Simulation summary

When CaPbScTaO6 (R3) is calculated with r²SCAN, the magnetic moment is 0.00 μB per atom. When Dy4Mg7Ge6 (C2/m) is calculated with r²SCAN, the volume is 21.6 Å³ per atom. We ran r²SCAN on the (118) surface of Zr2ZnGa5 (I4/mmm) and found that its surface energy is 1.19 J/m². When Ga3Mg3N5 (#166) is calculated with HSE06, the calculated least direct gap is 1.33 eV, the calculated band gap with spin-orbit coupling is 1.32 eV, the density is 4.49 g/cm³ and the energy above competing phases is 86 meV/atom. We ran r²SCAN on In4LaBa2B4N4 (#156) (remark: the magnetic order is undecided) and found that its magnetic moment is 0.06 μB per atom. We ran r²SCAN on Zr6Sc29KAs28Te14 (#147) and found that its magnetic moment is 0.00 μB per atom. We ran r2SCAN+U+rVV10 on MoCu8Tl23Br48 (#1) and found that its density is 6.35 g/cm³ and its energy above competing phases is 30 meV/atom. When Nb10Ta6Ti2LiC15S6 (#157) is calculated with r²SCAN, the density is 8.05 g/cm³, the energy above competing phases is 45 meV/atom, the cohesive energy is 7.24 eV/atom and the states at Fermi level is 0.22 per eV per atom.